Calculated properties

When substitutional N on the O site in amorphous Ga-Zn-O (Ga:Zn = 1:2) (4-fold O site, pre-defect Zn–O distances 1.90/1.92/1.95/2.04 Å) is calculated with HSE06 hybrid DFT (remark: a learned potential made the glass; not checked against measurements, and a related check on crystals missed; one site in one model), the energy of the oxygen vacancy filling reaction with half a molecule of N2 (defect charge 0 unfilled and -1 filled, Fermi level at the conduction band minimum, negative if favoured) is 0.43 eV and the energy of the oxygen vacancy filling reaction with half a molecule of N2 (defect charge +2 unfilled and -1 filled, Fermi level at the conduction band minimum, negative if favoured) is -0.36 eV.
We ran transition-state theory on RPBE//r2SCAN+rVV10 on the reaction SiH2Cl* → SiH* + HCl(g) (elimination from an adsorbed fragment; the group's Cl leaves with one of its own H atoms) at two bonded surface atoms (Ge-SiH2Cl and Ge-H) on Ge(110) surface with its remaining dangling bonds terminated by H (lateral cell area of 1.36 nm²) (remark: not checked against measurements; the products lie above the transition state) and found that its log10 of k in 1/s for the activated step at a temperature of 300 °C is -6.0, its log10 of k in 1/s for the activated step at a temperature of 400 °C is -3.1 and its log10 of k in 1/s for the activated step at a temperature of 500 °C is -1.0.
When the reaction O-H* + WF6 → O-WF5* + HF (first ligand exchange) on (0001)-oriented α-Al2O3 with a hydroxylated surface, 15.3 bridge-bonded OH per nm² (lateral cell area of 1.37 nm²) is calculated with HSE06-D3(BJ)//r2SCAN+rVV10 (remark: not checked against measurements), the adsorption energy before reaction (negative if bound) is -0.83 eV, the reaction energy ΔE, separated reactants → separated products is -0.76 eV, the overall reaction energy at the best site found, separated reactants to separated products is -0.82 eV, the E(adsorbed products) − E(separated reactants), before desorption is -1.43 eV and the product desorption energy is 0.68 eV.
We ran r2SCAN+SOC + Boltzmann transport with a constant relaxation time on Hf3Au2Al (space group Fd-3m) (r2SCAN structure) (remark: the same calculation in r2SCAN missed its lab check on Hall coefficients for a constant mean free path) and found that its low-field Hall coefficient R_0 at T = 295 K is 5.30 ×10⁻¹⁰ m³/C.
When (cyclopentadienyl)tris(dimethylamido)hafnium adsorbed on a full inhibitor layer of hexanethiol (bound by HexSH → C6H13S* + ½ H2; 6.1 per nm²), less one molecule per cell, on bare Cu(111) (1.48 nm² cell) is calculated with r2SCAN+rVV10 (remark: not checked against measurements), the adsorption energy for molecular (undissociated) adsorption, negative if favourable is -0.60 eV.
We ran RPBE molecular dynamics on one impact of a neutral 5 eV Ar atom on graphite (0001) (angle to normal: 60°, impact parameters: 1.74 Å and 1.03 Å (two top-layer C atoms), slab temperature: 0 K) (remark: not checked against measurements; the slab relaxed to another structure in this functional; one trajectory, not a mean) and found that its Ar kinetic energy after reflection is 3.72 eV and its final-to-initial energy ratio of scattered Ar is 74.5 %.
When gaseous Ru(N2) (name: (dinitrogen)ruthenium) is calculated with ωB97M-V//ωB97X-D3(BJ), the change in cation energy upon geometry optimization from the neutral structure is -0.32 eV.
We ran HSE06 hybrid DFT on a vacancy of O next to a vacancy of O in cubic Sc2O3 (space group Ia-3) (in its lowest form at each charge) (remark: not checked against measurements) and found that its charge-state -1 relaxation volume, Fermi level pinned to the valence band edge is 1.5 Å^3 and its relaxation volume (charge state -1, electron reservoir at the CBM) is 0.2 Å^3.
When a vacancy–hydrogen defect pair (V(Zn)–H(i)) in zinc oxide (charge +1, spin 1, about Cs symmetry, nucleus: Zn with 4 O at 1.94 to 2.01 Å, 2.01 Å from the atom with the most spin, mean of 2 alike, the higher in isotropic coupling's size of 2 such) is calculated with PBEsol on HSE06 geometries, the eQV_zz/h (⁶⁷Zn) is 11.7 MHz and the net spin within the atom's Voronoi cell is 0.017 electrons.
When the reaction Si-OH + H2O → Si-OH + H2O of one molecule with one Si-OH bond in SiO2 (amorphous, Si:OH = 6:1, model formula Si36O75H6) (lowest identified by screening such bonds) is calculated with rev-vdW-DF2 on r2SCAN+rVV10 geometries (remark: barely checked against measurements; the glass is a bond-switching model; probably about 0.2 eV too low, to judge by coupled cluster on molecules), the transition state energy E_TS (referenced to the free gas and pristine glass) is 0.62 eV.
When a free-standing (010) film of 6 cation layers cut from monoclinic (P21/c) HfO2 (with 1 H2O taken up on each face per 26 Å² cell) is calculated with r2SCAN+rVV10 (remark: not checked against measurements; sensitive to the arrangement of H), the absolute difference in E_vac between the top and bottom surfaces is 0.30 eV and the change in ionization potential relative to the bare film (from the bulk VBM, averaged over both surfaces) is -1.30 eV.
We ran DD-PBE0 on O_i defect in amorphous In-Ga-Zn oxide, cation ratio In:Ga:Zn = 10:1:1 (where, in charge state 0, a peroxide bond joins an O lying 2.28 and 2.28 Å from two In atoms to an O lying 1.92 Å from Ga and 2.23 and 2.60 Å from two In atoms) (remark: a learned potential made the glass; not checked against measurements, and a related check on crystals missed; a single hole may be bound too weakly; one site in one model; includes a lasting rearrangement of the glass) and found that its defect correlation energy U_eff is -0.58 eV.
We ran r2SCAN on r2SCAN+rVV10 geometries on a C atom (in C8H26N4Zr; bonded to 3 H and N; one of 8 alike) of reacted Zr(NMe2)4 (turned into C8H26N4Zr (with H2 from the slab, on O)) on (101) surface of α-cristobalite SiO2 with a single-silanol density of 4.9 nm⁻² (0.61 nm⁻² coverage) (remark: other products may be lower) and found that its ground-state Bader charge of C is 0.37 e, its final-state partial charge on C from Bader analysis, including the charge of the core hole is -0.74 e, its ΔN_Bader of the adsorbate (core-hole state minus ground state, overestimates charge transfer) is 0.10 and its peak-to-peak variation of the initial-state carbon 1s shift among like atoms is 0.49 eV.
When a 3-layer stack of GaS in AbbA BccB CbbC stacking (bottom-up stacking notation, uppercase anions) is calculated with rev-vdW-DF2 with spin-orbit coupling (remark: not checked against measurements), the valence band maximum with respect to the top-side vacuum level, at 0.13 of the Γ→K distance is -6.004 eV, the fraction of the VBM state localized on layer 1 from the bottom is 25 %, the fraction of the VBM state localized on layer 2 from the bottom is 51 %, the fraction of the VBM state localized on layer 3 from the bottom is 24 %, the CBM energy at the Γ point referenced to the top-surface vacuum level is -4.150 eV and the CBM weight on layer 1 from the bottom is 31 %.
We ran HISS on an indium-site vacancy (V(In)) in bixbyite indium oxide (on In bonded to 6 O at 2.19 Å on average, magnetization 1 μB per cell at charge 0 and 0 μB per cell at charge -1) (remark: one charge is never the lowest (negative U); the host also self-traps holes; such values missed their lab check) and found that its vertical photoluminescence energy for hole capture at charge -1 is 1.01 eV.
We ran B2GP-PLYP-D3(BJ)//ωB97X-D3(BJ) on the O-loss channel forming IrF⁻ in DEA to gaseous IrOF (remark: not checked against measurements) and found that its 0 K thermochemical limit for the reaction is 4.41 eV.
When a stack of amorphous Al2O3 on monolayer MoS2 (interface-1) is calculated with r2SCAN+rVV10 (remark: one small model of the interface; the same calculation in HSE06 missed its lab check), the valence band offset (VBM of monolayer MoS2 less that of amorphous Al2O3) is 0.01 eV and the conduction band offset (CBM of amorphous Al2O3 less that of monolayer MoS2) is 2.55 eV.
When N2(a) → 2 N(a) over Rh(211) is calculated with RPBE//rev-vdW-DF2 (remark: not checked against measurements), the reaction energy relative to isolated adsorbed species, without coadsorbate interactions is 0.02 eV.
When the reaction Ta(N(CH3)2)(NH3)* → Ta(HN(CH3)2)(NH2)* on N-terminated ε-TaN(10-11) is calculated with harmonic transition-state theory on r2SCAN+rVV10//rev-vdW-DF2 (remark: the same calculation in rev-vdW-DF2 missed its lab check on barriers), the base-10 logarithm of the forward reaction rate constant in s⁻¹ at 200 °C is 4.0, the base-10 logarithm of the forward reaction rate constant in s⁻¹ at 300 °C is 5.5, the base-10 logarithm of the forward reaction rate constant in s⁻¹ at 400 °C is 6.5 and the log10 k_b(300 °C) in s⁻¹, backward reaction is 4.3.
When Mo(NH)Cl4* → MoNCl4* + H* on the Mo/N-terminated β-Mo2N(001) surface is calculated with RPBE//rev-vdW-DF2 (remark: only an estimate, as no saddle converged; further bonds break past the saddle), the transition-state energy relative to the adsorbed reactant is 1.60 eV.
We ran r2SCAN meta-GGA on an O atom (bonded to 3 In and 1 Ga; 3.45 Å from the defect) at an O vacancy holding one H (charge -1; as H on metal; the missing O was bonded to 3 In; nearest metals In at 1.7 Å, In at 1.9 Å, In at 2.4 Å, Ga at 3.4 Å and In at 3.4 Å) in amorphous In-Ga oxide (In:Ga = 1:1) (remark: not checked against measurements; a learned potential made the glass; metals trap two of the electrons, and in HSE06 such forms are almost never as stable as charge +1; without the cell's charged background, about 0.2 eV higher per unit of positive charge; with the core hole its sign may differ) and found that its O 1s BE shift (initial state only) vs. mean O BE of the defect-free film is 0.23 eV and its initial-state chemical shift of the O 1s XPS binding energy from the same atom's defect-free value is -0.10 eV.
When an yttrium atom occupying a silicon lattice site (Y(Si)) in 4H-silicon carbide (space group P6_3mc, no. 186) (4H polytype, charge 0, spin 1/2, on the quasi-cubic site of Si, about Cs symmetry, nucleus: C with 4 Si at 1.91 to 1.95 Å and 1 Y at 2.91 Å, 3.2 Å from the atom with the most spin) is calculated with HSE06 hybrid DFT, the smallest-magnitude principal value of the ¹³C hyperfine tensor is -1.24 MHz, the intermediate-magnitude principal value of the ¹³C hyperfine tensor is -1.48 MHz, the largest-magnitude principal component of the carbon-13 HFC tensor is 7.85 MHz and the core spin-polarisation contribution to the ¹³C Fermi contact term is -3.50 MHz.
We ran rev-vdW-DF2 on the bond-breaking step that turns adsorbed SiF4 into adsorbed SiF3 plus fluorine adatom on Ni/Si-terminated NiSi(111) (remark: not checked against measurements) and found that its reaction energy relative to isolated adsorbed species, without coadsorbate interactions is -1.06 eV.
When free-standing single layer of 1T-HfS2 with one Hf atom missing is calculated with dielectric-dependent range-separated hybrid r2SCAN (remark: one charge is never the lowest in HSE06 (negative U); such values missed their lab check), the (1−/2−) defect level above the top of the valence band is 1.76 eV, the (1−/2−) defect level below the bottom of the conduction band is 1.29 eV and the ε(-1/-2) − E_vac is -5.73 eV.